KMgCuC₄ (space group P4₂22, #93)
functional: r2SCAN
D_calc: 2.19 g/cm^3
formation energy with respect to competing phases: 404 meV/atom
atomization energy per atom: 4.93 eV per atom

CsMn2PSe (space group I4mm)
functional: r2SCAN+rVV10
highest magnetic moment on any atom: 3.90 Bohr magnetons
magnetic polarization J: 0.00 T
energetic preference for ferromagnetism over the lowest-lying alternative ordering: -449 meV per magnetic atom